Simulation summary

[r²SCAN] Ta2Si in I4/mcm, #140, Si–vacancy pair on the Ta sublattice (remark: not checked against measurements): binding energy (positive if they attract) (Ta vacancy and Si on Ta's site) = 0.74 eV
[ωB97M-V//ωB97X-D3(BJ)] gas-phase dissociation LaMeCl2⁺ → LaCl2 + CH3⁺ (remark: not checked against measurements): dissociation energy at 0 K = 4.45 eV
[scalar-relativistic r2SCAN] two-atom system of uncharged La and Au in free space, lowest electronic state found, relative to the separate atoms (remark: not checked against measurements): interaction energy (0.9 Å apart) = 553.0 eV, interaction energy (1 Å apart) = 342.1 eV, interaction energy (1.1 Å apart) = 212.8 eV
[ωB97M-V//ωB97X-D3(BJ)] gaseous MoCp2(NH2)2, name: diamidobis(cyclopentadienyl)molybdenum: change in the cation's energy on relaxing from the neutral's geometry (the cation is rearranged) = -0.50 eV
[transition-state theory on r2SCAN+rVV10] bare (001) face of TiSi2 in the C54 structure (Strukturbericht notation), reaction butanal → C4H7O* + H* (by C-H scission), 1.57 nm² cell, gas at 10 Pa (remark: this method missed its lab check on sticking probabilities; assumes that the H is carried off; other bonds change too; the adsorbed molecule has a nearly broken bond; the slab has a lower form): log10 of the net rate per site in s⁻¹, ignoring competing reactions (150 °C) = 4.1, log10 of the net rate per site in s⁻¹, ignoring competing reactions (250 °C) = 4.4, log10 of the net rate per site in s⁻¹, ignoring competing reactions (350 °C) = 4.4, log10 of the net rate per site in s⁻¹, ignoring competing reactions (450 °C) = 4.4
[rev-vdW-DF2] reaction CoCp(CO)2* → Co(CO)2* + (Cp)* on Co/Si-terminated CoSi2(110) (remark: this method missed its lab check; it probably has a faster way to split): activation barrier from the adsorbed reactant = 0.33 eV, energy of the transition state relative to the gas-phase reactant = -1.47 eV
[PBEsol ΔSCF on r2SCAN+rVV10 geometries] bare monoclinic HfO2(-111), C atom (bonded to 3 H and Si; one of 3 alike) of intact adsorbed SiMe3(NMe2), coverage 0.76 per nm² (remark: not checked against measurements): core-level C 1s binding-energy shift (relative to C bonded to 3 H and Si in gaseous SiMe3(NMe2)) = 0.26 eV
[r2SCAN+rVV10] short-circuited Pt(111)/Pca2_1-ZrO2(001)/Pt(111) heterostructure, 8 cation planes thick, fcc Pt strained to fit the film, abrupt single-domain model, polarization counted from cubic fluorite (remark: not checked against measurements; the electrode is strained by up to 5.3%; an electrode reconstructed): out-of-plane polarization in the film's middle as a share of the bulk's = 108 %
[one-shot HSE06 on r2SCAN+rVV10 orbitals and geometries] wurtzite ZnO (10-10) slab model (space group P63mc, 4 cation layers, no substrate), bare (remark: not checked against measurements): surface energy (mean of both faces) = 1.01 J/m², energy relative to the bulk wurtzite (P63mc) phase = 264.2 meV per cation
[PBEsol ΔSCF on r2SCAN+rVV10 geometries] β-Si3N4(0001) with 6.0 NH2 and 6.0 NH per nm², N atom (in C7H13N2Zr; bonded to 2 H and Zr; donating an H bond to N) of the adsorbed product of the step N-Zr(C5H5)(NMe2)2* + NH3 → N-Zr(C5H5)(NH2)(NMe2)* + HNMe2 (earlier: ZrCp(NMe2)3 binds at N-H and loses NMe2 as HNMe2), coverage 0.67 per nm² (remark: not checked against measurements; the product may have lower forms): core-level N 1s binding-energy shift (relative to N bonded to 3 H in gaseous NH3) = -4.16 eV
[RPBE] Ge dangling bond (back-bonds to two Ge and one Si) near the interface of SiO2 on strain-relaxed Si0.25Ge0.75(001), 0.5 Å into the Si0.25Ge0.75 from interface 2, total charge 0, reaction: Ge-H → bare Ge + H in a nearby bond (remark: one path at one site in one model; the products have a lower arrangement; the same calculation in HSE06 missed its lab check): reverse barrier = 0.68 eV, reaction energy (final less initial state) = 1.37 eV
[r2SCAN on r2SCAN+rVV10 geometries] clean Si(100)-p(2×2) with buckled dimers, surface Si atom (bonded to 3 Si, and to Cl of the adsorbate; 0.4 Å below the adsorbate-free surface's top heavy atom; one of 2 alike) beside intact adsorbed GaCl3, coverage 0.85 per nm² (remark: partly dissociated, with a bond stretched by over 18%; at best metastable, as a reacted form is lower): Bader charge of Si (ground state) = 0.24 e, Bader charge of Si (with the core hole, counting its charge) = -0.66 e, range of the initial-state Si 2p3/2 shifts over the like atoms (highest less lowest) = 0.13 eV
[r2SCAN-D4//ωB97X-D3(BJ)] the gas-phase dissociative ionization e⁻ + AlBr2 → AlBr + Br⁺ + 2 e⁻ (remark: not checked against measurements): thermochemical threshold energy at 0 K = 14.53 eV
[r²SCAN] sinoite (Si2ON2), Mn(Si) defect: distance from the Mn atom to its nearest neighbour, O (charge +1) = 1.70 Å, displacement of the Mn atom from the lattice site (charge +1) = 0.05 Å, distance from the Mn atom to its nearest neighbour, O (charge 0) = 1.78 Å, displacement of the Mn atom from the lattice site (charge 0) = 0.13 Å, distance from the Mn atom to its nearest neighbour, O (charge -1) = 1.83 Å, displacement of the Mn atom from the lattice site (charge -1) = 0.20 Å
[r²SCAN] 4H-SiC, B(C) defect, on the quasi-cubic site of C, net spin 1 μB at charge 0 and 0 μB at charge -1 (remark: such values missed their lab check): relaxation energy (charge 0, from the geometry of charge -1) = 0.19 eV, Huang Rhys factor (charge 0, from the geometry of charge -1) = 2.7, effective phonon energy (charge 0, along the 0/-1 configuration coordinate) = 53 meV, relaxation energy (charge -1, from the geometry of charge 0) = 0.32 eV, Huang Rhys factor (charge -1, from the geometry of charge 0) = 4.3, effective phonon energy (charge -1, along the 0/-1 configuration coordinate) = 65 meV
[harmonic transition-state theory on r2SCAN+rVV10//rev-vdW-DF2] reaction Ru(chd)(CO)3* + O* → Ru(CO)3* + cyclo[CH(O)CH2CH2CHCHCH]* on Ru(0001) precovered with 5.0 O per nm², 1.59 nm² cell, chd: 1,3-cyclohexadiene (remark: the same calculation in rev-vdW-DF2 missed its lab check on clean surfaces' barriers; the layer rearranges into a higher form than its reference, and a lower one may exist; only an estimate, as no saddle converged; may be too fast, as any rise to the separated fragments isn't counted): log10 of the forward rate constant in s⁻¹ (200 °C, per site at unit coverages) = -17.7, log10 of the forward rate constant in s⁻¹ (300 °C, per site at unit coverages) = -12.2, log10 of the forward rate constant in s⁻¹ (400 °C, per site at unit coverages) = -8.3
[HSE] diamond-cubic Ge, P(Ge)-B(Ge), in its lowest form at each charge: change in formation energy at a hydrostatic volume change of -1.5% (charge 0) = -198 meV, change in formation energy at a hydrostatic volume change of +1.5% (charge 0) = 189 meV, change in formation energy at -2% biaxial strain in the (001) plane in the most favourable orientation (charge 0) = -351 meV, change in formation energy at +2% biaxial strain in the (001) plane in the most favourable orientation (charge 0) = 322 meV, change in formation energy at -1% strain under uniaxial stress along [110] in the most favourable orientation (charge 0) = -86 meV, change in formation energy at +1% strain under uniaxial stress along [110] in the most favourable orientation (charge 0) = 78 meV
[optB88-vdW//rev-vdW-DF2] the reaction Al(CH3CH(CH2)CH3)Br* → AlBr* + CH3CH(CH2)CH3* on Al/Sc-terminated Al3Sc(111) (remark: the same calculation in rev-vdW-DF2 missed its lab check): activation barrier from the adsorbed reactant = 1.21 eV
[LAK] Lu3Ge4 in Cmcm, #63, r2SCAN structure, axes a < b < c: ballistic conductance per area (across the (001) plane) = 0.296 ×10¹⁵ S/m², ballistic conductance per area (across the (100) plane) = 0.322 ×10¹⁵ S/m², ballistic conductance per area (across the (010) plane) = 0.250 ×10¹⁵ S/m², ballistic conductance per area (across the (110) plane) = 0.313 ×10¹⁵ S/m², ballistic conductance per area (across the (101) plane) = 0.320 ×10¹⁵ S/m², ballistic conductance per area (across the (011) plane) = 0.254 ×10¹⁵ S/m²
[rev-vdW-DF2] dissociation of adsorbed SiH2I into adsorbed SiHI and H on the Co/Si-terminated CoSi(100) surface (remark: not checked against measurements; a bond is so stretched that an adsorbate may be little more than its pieces): reaction energy (each species adsorbed separately) = 0.25 eV
[ωB97X-D3(BJ)] gaseous CF2⁺, doublet, cation of: difluorocarbene: C-F distance (center to ligand) = 1.220 Å, F-C-F angle = 125 degrees
[PBEsol on rescaled r2SCAN geometries (VASP)] BP in F-43m, #216, germanium on a phosphorus site at a coherent twin boundary (CTB) on (111), a rotation twin, charge -1 (remark: not checked against measurements; uncertain by about 0.005 eV from the potential step across the fault): segregation energy (on the site nearest the fault plane, negative if bound, from the side of the polar fault on which the guest's energy is lower) = -0.088 eV
[scalar-relativistic MP2] two-atom system of uncharged Mg and Lu in free space, lowest electronic state found, relative to the separate atoms (remark: not checked against measurements): interaction energy (0.25 Å apart) = 8130.2 eV, interaction energy (0.3 Å apart) = 5179.6 eV, interaction energy (0.35 Å apart) = 3427.1 eV, interaction energy (0.4 Å apart) = 2366.0 eV, interaction energy (0.45 Å apart) = 1687.5 eV, interaction energy (0.5 Å apart) = 1226.6 eV
[ωB97M-V/SMD//B3LYP-D4 with no outer waters] [Ni(C6H5O7)(H2O)3]⁻(aq), octahedral, triplet, ligand bound by 1 alcohol OH and 2 carboxyl O, protonated at coordinated alcohol O; ligand, in any protonation state: citrate: intrinsic atomic orbital charge on Ni = 1.38 e, intrinsic atomic orbital charge on the citrate ligand = -2.64 e, mean intrinsic atomic orbital charge per water ligand = 0.09 e, intrinsic atomic orbital charge on the most positive H = 0.433 e, spin population on Ni = 1.76
[harmonic transition-state theory on rev-vdW-DF2] the reaction MoO2Cl2* → MoO2Cl* + Cl* on Mo(321) precovered with 10.8 H per nm², 1.11 nm² cell (remark: this method missed its lab check on clean surfaces' barriers; a pose with a barely broken bond is lower; an adsorbed state may be short-lived; it may split as it lands; the layer rearranges into a higher form than its reference, and a lower one may exist; may be too fast, as any rise to the separated fragments isn't counted): log10 of the forward rate constant in s⁻¹ (200 °C) = 12.9, log10 of the forward rate constant in s⁻¹ (300 °C) = 12.9, log10 of the forward rate constant in s⁻¹ (400 °C) = 12.9
[r2SCAN+rVV10] Si(111) with H termination away from the reaction site, reaction CH3* + H* → CH4(g) (recombinative desorption) at two neighbouring top atoms (Si-CH3 and Ge-H), 1.15 nm² cell (remark: not checked against measurements; a state with two lone dangling bonds may have a lower, spin-polarized form): reaction energy (to the separated products) = 1.84 eV, reaction energy (to the adsorbed products, before desorption) = 1.74 eV, desorption energy of the gaseous product = 0.09 eV
[ωB97X-D3(BJ)] reaction TaF5(g) + SiHCl3(g) → Ta(SiCl3)F4(g) + HF(g): Ta-Si distance (new bond in the first product) = 2.61 Å, Ta-Si Mayer bond order (new bond in the first product) = 0.89, Hirshfeld charge on the Ta in the first product = 0.84 e, H-F distance (new bond in the second product) = 0.93 Å, H-F Mayer bond order (new bond in the second product) = 0.97
[TASK] GeO2/Ge(001) interface with a nearby oxygen vacancy, 4.9 Å into the amorphous GeO2 from interface 2, at a site bonded to 2 Ge (remark: one site in one model; one charge is only metastable; not converged with the cell's size; the same calculation in HSE06 missed its lab check): transition level above valence band of Ge (+2/+1) = -0.31 eV, transition level above valence band of Ge (+2/0) = -0.31 eV, transition level above valence band of Ge (+1/0) = -0.32 eV
[HSE06 on r2SCAN geometries] amorphous multicomponent oxide with In, Ga and Zn cations in a mole ratio of 2:1:1, O atom (bonded to 2 In and 2 Zn; 3.81 Å from the defect) at interstitial H (charge +1; as a hydroxyl; nearest metals Ga at 2.4 Å, In at 2.7 Å, In at 2.8 Å, Ga at 2.9 Å and Zn at 3.0 Å) (remark: such values missed their lab check; a learned potential made the glass): quadrupole coupling C_Q of ¹⁷O = -2.66 MHz
[HSE06 on r2SCAN geometries] amorphous phase of InGaZnO4 (270 K/ps quench), In atom (bonded to 5 O; to 6 O without the defect; 2.42 Å from the defect) at an O vacancy (charge 0; the missing O was bonded to 2 In and 1 Zn; nearest metals Zn at 1.7 Å, In at 1.9 Å, In at 2.4 Å, Zn at 2.9 Å and Zn at 3.1 Å) (remark: such values missed their lab check, which had only other elements; a learned potential made the glass; the sign means little, as η is near 1): quadrupole coupling C_Q of ¹¹⁵In = -124 MHz
[r2SCAN + Landauer transport] the (22-43)[1-100] symmetric tilt grain boundary in hcp Ti (remark: this method missed its lab check; its magnetic state is unsure): specific resistance of one spin channel alone (spin up) = 6.56 fΩ m², specific resistance of one spin channel alone (spin down) = 6.54 fΩ m²
[ωB97M-V//ωB97X-D3(BJ)] gas-phase abstraction from SiH2Cl2 by SiH3 to form SiH2Cl and SiH3Cl (remark: this method missed its lab check on activation energies): activation enthalpy at 298 K (from separated reactants, doublet path) = 72.5 kJ/mol